- gaseous RuF2(CO)⁻, doublet, anion of: carbonyldifluororuthenium: ωB97X-D3(BJ) vibrational zero-point energy 0.311 eV, smallest harmonic wavenumber 104 cm^-1, maximum harmonic wavenumber ν̃_max 1957 cm^-1
- amorphous AlOF, reaction Al(OCH3)* + F* + CH3OH(g) → Al(OCH3)2* + HF(g) at a top Al atom (originally bonded to 4 F and 2 O), in a rebuilt form of the surface, 1.39 nm² cell: ωB97M-V//r2SCAN+rVV10 (remark: not checked against measurements; one site of one small amorphous model) reaction energy of ligand uptake 0.05 eV
- RuF5(a) + SiCl3(a) → RuF4(a) + SiCl3F(a) step at the ruthenium/silicon-terminated (110) plane of RuSi with the CsCl crystal structure: harmonic transition-state theory on rev-vdW-DF2 (remark: this method missed its lab check on barriers; only an estimate, as no saddle converged; further bonds break past the saddle) log10 of the forward reaction rate per site in s⁻¹ at unit coverages and 200 °C -0.1, log10 of the forward reaction rate per site in s⁻¹ at unit coverages and 300 °C 1.7, log10 of the forward reaction rate per site in s⁻¹ at unit coverages and 400 °C 2.9, log10 of the reverse rate coefficient in s⁻¹ per surface site at 300 °C, for unit coverages of the reacting species 3.1
- Al0.75Sc0.25N in the zinc blende structure with magnesium occupying 12.5% of the cation sites and compensating vacancies at 4.17% of the nitrogen sites, σ = 0, single SQS configuration, Al30Sc12Mg6N46: r2SCAN+rVV10 volume per cation 23.47 Å3
- gas-phase reaction La(NHtBu)3 → La(NH2)(NHtBu)2 + Me2C=CH2: r2SCAN-D4//PBE0-D3(BJ) (remark: not checked against measurements) reaction enthalpy change, ΔH_rxn (298 K) 66.8 kJ/mol
- reaction Pt(MeCp)(CH3)3* → Pt(cyclo[C(CH2)CHCHCHCH])(CH3)3* + H* on Si-terminated PtSi(011) (axes b < a < c): RPBE//rev-vdW-DF2 (remark: this method puts whole depositions too far uphill; a pose with a barely broken bond is lower) reaction energy E_rxn, non-interacting separate adsorbates -0.75 eV
- otherwise H-covered 4H-SiC(000-1), reaction SiH4(g) → SiH3* + H* (dissociative adsorption) at two neighbouring top atoms (bare C and bare C), 0.98 nm² cell: RPBE//r2SCAN+rVV10 (remark: r2SCAN+rVV10 missed its lab check on barriers; a spin crossing wasn't calculated; its electronic state is in doubt) surface reaction barrier from the adsorbed reactant, E_act 0.32 eV, ETS − E(separated reactants) 0.46 eV, reverse activation energy 4.11 eV, overall activation energy, largest rise from any state to a later one 0.46 eV
- a-Ga2O3, O atom (bonded to 3 Ga; 3.33 Å from the defect) at an O vacancy (charge +2; the missing O was bonded to 3 Ga; nearest metals Ga at 2.4 Å, Ga at 2.5 Å, Ga at 2.6 Å, Ga at 3.5 Å and Ga at 3.5 Å): HSE06 on r2SCAN geometries (remark: such values missed their lab check; a learned potential made the glass; includes a lasting rearrangement of the glass) ¹⁷O quadrupole coupling C_Q (eQV_zz/h) 5.80 MHz
- amorphous InGaZnO4 (cooled at 3 K/ps), In atom (with a share of the trapped electrons; neighbours O at 2.09, 2.22, 2.32 and 2.33 Å; nearest metal Zn at 2.49 Å; 3.37 Å from the defect) at interstitial H (charge -1; as a hydroxyl; nearest metals Ga at 2.3 Å, Zn at 2.5 Å, Zn at 2.6 Å, In at 3.0 Å and Zn at 3.1 Å): r2SCAN ΔSCF (remark: not checked against measurements; a learned potential made the glass; it may ionize in a larger cell; metals trap two of the electrons, and in HSE06 such forms are almost never as stable as charge +1; without the cell's charged background, about 0.2 eV higher per unit of positive charge) In 3d BE shift vs. mean In BE of the defect-free film -0.58 eV
- SiOH(ads) on Mo(321): r2SCAN+rVV10//rev-vdW-DF2 (remark: the same calculation in rev-vdW-DF2 missed its lab check) formation energy relative to H2O(g), SiH4(g) and H2(g) -2.84 eV
- Ir(acac)3 adsorbed on Ir(111) precovered with 1.9 acac per nm², 1.61 nm² cell, acac: acetylacetonate: r2SCAN+rVV10//rev-vdW-DF2 (remark: the same calculation in rev-vdW-DF2 missed its lab check on clean surfaces; it binds differently on the clean surface) change in E_ads with respect to the pristine surface (positive = less strongly bound) 1.72 eV
- amorphous In-Zn oxide (In:Zn = 1:1), O atom (neighbours Zn at 1.97 Å (which has 4 O), In at 2.05 Å (5 O), In at 2.11 Å (6 O); 2.39 Å from the defect) at interstitial H (charge 0; as H on metal; nearest metals Zn at 1.8 Å, Zn at 1.8 Å, In at 2.9 Å, In at 3.0 Å and Zn at 3.2 Å): LAK on r2SCAN geometries (remark: a learned potential made the glass; the structure isn't a minimum in HSE06; this form is never the stable one in HSE06) site-projected s spin magnetisation (PAW sphere) 0.004 electrons, p component of the local spin magnetization in the PAW sphere 0.129 electrons
- alpha-Al2O3 (#167), C–Mg complex (C_O–Mg_Al), q = +1, point group C1: HSE06 at r2SCAN's lattice average distance between the defect C atom and 2 neighboring O atoms 1.541 Å, minimum Mg-O bond distance at the defect site 1.873 Å
- Sr in place of Hf at the 180° domain wall on (010) in polar orthorhombic (Pca21) HfO2, with the tetragonal pattern kept and the polar layers in register, charge -2, defect at (0, 0, 0) of the non-polar parent's cell, one defect per 53 Å² of wall: r2SCAN+rVV10 d_min(Sr) at the lowest-energy domain-wall site 2.26 Å, AIM charge of Sr (Bader partitioning) at its optimal site at the domain wall 1.59 e, shortest bond length of Sr in the energetically favored domain 2.26 Å, Bader charge on Sr in the energetically favoured domain 1.58 e
- monoclinic HfO2 (#14), In dopant on a Hf site (In_Hf), total magnetization (μB): 1 for q = 0, 0 for q = -1: HISS + one-dimensional multiphonon theory with HSE06 coupling (remark: the same atoms are lower as another defect; the host also self-traps holes; from an extrapolated curve; near or past the s-wave limit, so it only shows fast capture; such values missed their lab check badly, and real capture can be far faster) direct non-radiative multiphonon capture cross-section for holes at room temperature, defect initially in charge state -1 9.5e-13 cm²
- Si in place of Ti in a stack of (010) monoclinic HfO2 between (001) TiN electrodes, interface 1, electrode-side interfacial plane, coordination 5 N + 1 O, 9.4×10^13 cm^-2: DFT (r2SCAN) (remark: one site in one model) shortest bond length of the Si atom, to O 1.68 Å, net atomic charge of Si from Bader analysis 3.11 e
- wurtzite-structure AlN containing 4.17 at.% calcium and 2.08 at.% tantalum relative to total cations, zero external stress, single Al45Ca2TaN48 SQS cell, lowest-lying free (unconstrained) switching path found, 48-f.u. cell: r2SCAN+rVV10 VTS per cation 21.86 Å3, (c/a)_TS 1.623, theoretical electronic band gap (at the transition state) 3.19 eV
- a-In–Ga–Zn–O with cation ratio In:Ga:Zn = 3:1:1, In atom (bonded to 5 O; 2.71 Å from the defect) at an O vacancy (charge +2; the missing O was bonded to 3 In; nearest metals In at 2.2 Å, In at 2.2 Å, In at 2.7 Å, In at 3.4 Å and In at 3.6 Å): DFT (r2SCAN) (remark: such values missed their lab check, which had only other elements; a learned potential made the glass; includes a lasting rearrangement of the glass) ¹¹⁵In nuclear quadrupole coupling constant (C_Q) -241 MHz, asymmetry ηQ of the quadrupole coupling tensor 0.77
- tetragonal ZrO2 (P42/nmc) whose cation sites are 6.25% Al and 6.25% Gd and whose O sites are 3.12% vacant for charge compensation, σ = 0, single SQS configuration, Zr28Al2Gd2O62: DFT (r2SCAN) (remark: not checked against measurements; 4f levels left out) theoretical electronic band gap (counting any defect levels) 4.37 eV
- H-terminated Si(100)-(2×1) (one H per dimer atom), etch step (*Si)2(*SiH)SiBr + H2O(g) → (*Si)2SiBr(OH) + *SiH2 (H2O breaking the Si-Si dimer bond), cell area 1.18 nm²: RPBE//r2SCAN+rVV10 (remark: r2SCAN+rVV10 missed its lab check on barriers) E(TS) − E(adsorbed reactants) 1.67 eV, energy of the transition state with respect to the infinitely separated reactants 1.81 eV, reverse activation energy 1.85 eV, overall activation energy (maximum energy increase from any state to any subsequent state) 1.81 eV
- O vacancy with 2 added F atoms near the amorphous Al2O3/bixbyite In2O3(001) interface, 5.2 Å into the a-Al2O3 from interface 1: hybrid DFT (HSE06) (remark: one site in one model; shallow levels aren't counted) q (stable for all EF in the bixbyite In2O3 gap) 0.00 e
- ferroelectric orthorhombic (Pca2_1) ZrO2 with 4.69% uncompensated oxygen vacancies (per O site), crossing pathway (O through the cation planes, via Pbcm), uniform ferroelectric switching in a Zr32O61 supercell at zero stress: DFT-PBEsol (remark: the same calculation in r2SCAN+rVV10 missed its lab check; real films switch at far lower fields) Ec,int from the path's maximum slope, forward direction 11.9 MV/cm, ideal coercive field from the steepest point of the switching energy profile, backward 11.7 MV/cm
- a-In–Ga–Zn–O with cation ratio In:Ga:Zn = 1:1:2, Zn atom (bonded to 6 O; to 5 O without the defect; 2.51 Å from the defect) at interstitial H (charge -1; as a hydroxyl; nearest metals Zn at 2.5 Å, Zn at 2.5 Å, Zn at 2.6 Å, Ga at 2.7 Å and In at 2.8 Å): HSE06 on r2SCAN geometries (remark: such values missed their lab check; a learned potential made the glass; metals trap two of the electrons, and in HSE06 such forms are almost never as stable as charge +1; includes a lasting rearrangement of the glass) ⁶⁷Zn quadrupole coupling constant (C_Q) 19.6 MHz
- CoAl (Pm-3m), free-standing 1.87 nm thick (111) film, 23 atomic layers, both faces Al-terminated, 300 K, current along [10-1], by projection on atomic spheres: DFT-PBEsol G_layer/G_total (ballistic, layer 7 from the top, Al) 0.3 %, G_layer/G_total (ballistic, layer 8 from the top, Co) 7.0 %, G_layer/G_total (ballistic, layer 9 from the top, Al) 0.3 %, G_layer/G_total (ballistic, layer 10 from the top, Co) 6.7 %, G_layer/G_total (ballistic, layer 11 from the top, Al) 0.3 %, G_layer/G_total (ballistic, layer 12 from the top, Co) 6.5 %